Formula & Functional & Result \\
\hline
gas-phase ligand exchange between TiI₄ and GeH₄ to form TiHI₃ and GeH₃I & ωB97X-D3(BJ) & newly formed Ti–H bond distance in product 1 1.65 Å; Mayer bond order between the newly bonded Ti and H atoms in the first product 0.97; q_Ti (Hirshfeld, product 1) 0.24 e; r_Ge–I (new bond in product 2) 2.49 Å; Ge–I Mayer bond order in the second product (new bond) 1.04; q$_{Hirshfeld}$(Ge) in product 2 0.27 e \\
gas-phase ligand exchange TiHCpCl2 + AlH3 → TiH2CpCl + AlH2Cl & ωB97X-D3(BJ) & newly formed Ti–H bond distance in product 1 1.68 Å; Mayer bond order between the newly bonded Ti and H atoms in the first product 0.94; q_Ti (Hirshfeld, product 1) 0.34 e; r_Al–Cl (new bond in product 2) 2.10 Å; Al–Cl Mayer bond order in the second product (new bond) 1.18; q$_{Hirshfeld}$(Al) in product 2 0.52 e \\